Simulation summary

Calculations on adsorbed NH3 on α-quartz SiO2(0001) carrying 9.7 F per square nanometre (molecular adsorption, coverage 0.70 nm⁻²) with r2SCAN+rVV10 yield a surface deformation energy of 1.15 eV, a deformation energy of the adsorbate of 0.00 eV, an interaction energy of the deformed adsorbate and surface of -1.82 eV, a nonlocal correlation contribution to the adsorption energy (dispersion) of -0.13 eV, a ΔE_ZPE on adsorption of 0.16 eV and a highest normal-mode wavenumber of the adsorbate in the harmonic approximation of 3563 cm^-1.
Calculations on Mo(CO)6 adsorbed on amorphous Si3N4 with 4.3 NH2 and 4.3 NH per nm² (coverage 0.86 per nm², intact) with r2SCAN+rVV10 (remark: one small patch, and a learned potential made the glass; the surface is metastable, as it has a lower form; at best metastable, as a reacted form is lower in r2SCAN+rVV10) yield a surface deformation energy of 0.02 eV, a deformation energy of the adsorbate of 0.02 eV, an interaction energy of the deformed adsorbate and surface of -0.58 eV and a nonlocal correlation contribution to the adsorption energy (dispersion) of -0.44 eV.
With r2SCAN+rVV10, we obtain for NH2 adsorbed on bare monoclinic ZrO2(-111) (coverage 0.75 per nm², intact) a surface deformation energy of 0.20 eV, a deformation energy of the adsorbate of 0.03 eV, an interaction energy of the deformed adsorbate and surface of -1.48 eV, a nonlocal correlation contribution to the adsorption energy (dispersion) of -0.14 eV, a ΔE_ZPE on adsorption of 0.14 eV and a highest normal-mode wavenumber of the adsorbate in the harmonic approximation of 3526 cm^-1.
With r2SCAN+rVV10, we obtain for AlMe2Cl on the clean (111) surface of copper (molecular adsorption, coverage 1.14 nm⁻²) a surface deformation energy of 0.04 eV, a deformation energy of the adsorbate of 0.68 eV, an interaction energy of the deformed adsorbate and surface of -2.02 eV and a nonlocal correlation contribution to the adsorption energy (dispersion) of -0.47 eV.
Calculations on atomic O adsorbed on hydroxylated monoclinic HfO2(-111), with 2.3 terminal OH, 2.3 bridging OH and 2.3 H2O per nm² (coverage of 0.76 nm⁻²) with r2SCAN+rVV10 yield a surface deformation energy of 0.60 eV, an interaction energy of the deformed adsorbate and surface of -3.10 eV, a nonlocal correlation contribution to the adsorption energy (dispersion) of -0.12 eV, a ΔE_ZPE on adsorption of 0.08 eV and a highest normal-mode wavenumber of the adsorbate in the harmonic approximation of 913 cm^-1.
Calculations on Ta(NMe2)5 adsorbed on bare Mo(110) (molecular adsorption, coverage 0.89 nm⁻²) with r2SCAN+rVV10 (remark: partly dissociated, with a bond stretched by over 18%; at best metastable, as a reacted form is lower in r2SCAN+rVV10) yield a surface deformation energy of 0.62 eV, a deformation energy of the adsorbate of 4.35 eV, an interaction energy of the deformed adsorbate and surface of -7.49 eV and a nonlocal correlation contribution to the adsorption energy (dispersion) of -1.65 eV.
Calculations on atomic F adsorbed on Ru(0001), with a quarter layer of O in hcp hollows (2×2) (coverage 0.99 per nm²) with r2SCAN+rVV10 yield a surface deformation energy of 0.03 eV, an interaction energy of the deformed adsorbate and surface of -4.11 eV, a nonlocal correlation contribution to the adsorption energy (dispersion) of -0.10 eV, a ΔE_ZPE on adsorption of 0.05 eV and a highest normal-mode wavenumber of the adsorbate in the harmonic approximation of 556 cm^-1.
With r2SCAN+rVV10, we obtain for Ti(NMe2)4 adsorbed on bare Si(100), with buckled dimers (p(2×2)) (molecular adsorption, coverage 0.85 nm⁻²) (remark: partly dissociated, with a bond stretched by over 18%) a surface deformation energy of 0.78 eV, a deformation energy of the adsorbate of 3.15 eV, an interaction energy of the deformed adsorbate and surface of -7.48 eV and a nonlocal correlation contribution to the adsorption energy (dispersion) of -0.84 eV.
With r2SCAN+rVV10, we obtain for imidazole adsorbed on hydroxylated anatase TiO2(001), with 4.7 terminal OH per nm² (molecular adsorption, coverage 0.78 nm⁻²) (remark: the real surface's reconstruction is left out) a surface deformation energy of 0.62 eV, a deformation energy of the adsorbate of 0.04 eV, an interaction energy of the deformed adsorbate and surface of -1.85 eV and a nonlocal correlation contribution to the adsorption energy (dispersion) of -0.31 eV.
Calculations on SiPh(OMe)3 adsorbed on bare TiN(100) (molecular adsorption, coverage 0.56 nm⁻²) with r2SCAN+rVV10 yield a surface deformation energy of 1.00 eV, a deformation energy of the adsorbate of 2.00 eV, an interaction energy of the deformed adsorbate and surface of -5.06 eV and a nonlocal correlation contribution to the adsorption energy (dispersion) of -1.05 eV.
With r2SCAN+rVV10, we obtain for AlMe2Cl adsorbed on bare Ge(100), with buckled dimers (p(2×2)) (molecular adsorption, coverage 0.78 nm⁻²) (remark: at best metastable, as a reacted form is lower in r2SCAN+rVV10) a surface deformation energy of 0.30 eV, a deformation energy of the adsorbate of 0.92 eV, an interaction energy of the deformed adsorbate and surface of -2.75 eV and a nonlocal correlation contribution to the adsorption energy (dispersion) of -0.32 eV.
With r2SCAN+rVV10, we obtain for acetic acid adsorbed on amorphous Al2O3 with 7.2 F per nm² (molecular adsorption, coverage 0.90 nm⁻²) (remark: one small patch, and a learned potential made the glass; the surface is metastable, as it has a lower form) a surface deformation energy of 0.61 eV, a deformation energy of the adsorbate of 0.28 eV, an interaction energy of the deformed adsorbate and surface of -2.75 eV and a nonlocal correlation contribution to the adsorption energy (dispersion) of -0.18 eV.
Calculations on O/GaAs(110) (atomic adsorption, surface precovered with one OH per top Ga and one H per top As) (coverage of 0.74 nm⁻²) with r2SCAN+rVV10 (remark: the surface is metastable, as it has a lower form; at best metastable, as a reacted form is lower in r2SCAN+rVV10; a bond of the surface opens) yield a surface deformation energy of 1.07 eV, an interaction energy of the deformed adsorbate and surface of -5.50 eV, a nonlocal correlation contribution to the adsorption energy (dispersion) of -0.09 eV, a ΔE_ZPE on adsorption of 0.08 eV and a highest normal-mode wavenumber of the adsorbate in the harmonic approximation of 796 cm^-1.
Calculations on 1,3-dimethylimidazol-2-ylidene adsorbed on W(110), with half a layer of O in threefold hollows (2×1) (molecular adsorption, coverage 0.88 nm⁻²) with r2SCAN+rVV10 yield a surface deformation energy of 0.54 eV, a deformation energy of the adsorbate of 0.29 eV, an interaction energy of the deformed adsorbate and surface of -2.76 eV and a nonlocal correlation contribution to the adsorption energy (dispersion) of -0.62 eV.
With r2SCAN+rVV10, we obtain for N2O on bare θ-phase TaN(0001) terminating in Ta (molecular adsorption, coverage 1.12 nm⁻²) (remark: the surface is metastable, as it has a lower form; at best metastable, as a reacted form is lower in r2SCAN+rVV10) a surface deformation energy of 0.46 eV, a deformation energy of the adsorbate of 4.10 eV, an interaction energy of the deformed adsorbate and surface of -8.39 eV, a nonlocal correlation contribution to the adsorption energy (dispersion) of -0.29 eV, a ΔE_ZPE on adsorption of -0.03 eV and a highest normal-mode wavenumber of the adsorbate in the harmonic approximation of 1018 cm^-1.
With r2SCAN+rVV10, we obtain for the MoOCl4 adsorbate on an a-Si2N2O slab (areal densities in nm⁻²: NH2 = 1.7, OH = 3.4, NH = 3.4) (molecular adsorption, coverage 0.85 nm⁻²) (remark: the gap nearly closes, so it's sensitive to the cell and method; one small patch, and a learned potential made the glass; the surface is metastable, as it has a lower form) a surface deformation energy of 0.14 eV, a deformation energy of the adsorbate of 0.21 eV, an interaction energy of the deformed adsorbate and surface of -1.49 eV, a nonlocal correlation contribution to the adsorption energy (dispersion) of -0.49 eV, a ΔE_ZPE on adsorption of 0.02 eV and a highest normal-mode wavenumber of the adsorbate in the harmonic approximation of 1047 cm^-1.